Calculated properties

Calculations on KSe2Yb (space group #194) with HSE06 (remark: 4f levels left out) yield a theoretical direct gap E_g,dir of 3.720 eV and a reciprocal of the direction-averaged inverse hole effective mass of 0.483 m_e. With HSE06+D3(BJ), we obtain for C28H30O2S2 (space group #2) (at 4 GPa) a theoretical direct gap E_g,dir of 1.333 eV. Calculations on AlCl6Cs2Tl (space group #225) (biaxially strained by -0.75% in the (111) plane) with AM05 yield a theoretical direct gap E_g,dir of 4.102 eV. Calculations on BeCuGaSe3 (space group #9) (biaxially strained by -1% in the (001) plane) with r2SCAN yield a theoretical direct gap E_g,dir of 1.416 eV. With HSEsol, we obtain for Ba2GaAgO4 (space group P4/mmm) (on the lattice of Ba2ScAgO4) a theoretical direct gap E_g,dir of 2.445 eV. Calculations on K2Sb2Se3Te (space group #1) (at the lattice parameters of Rb2Sb2TeSe3) with HSE06 yield a theoretical direct gap E_g,dir of 2.102 eV. With HSE06, we obtain for PbHg3SeTe3 (space group Pmm2) (on the lattice of PbCd3SeTe3) a theoretical direct gap E_g,dir of 1.379 eV. With PBEsol, we obtain for Al2O7Si2 (space group #227) a theoretical direct gap E_g,dir of 4.167 eV.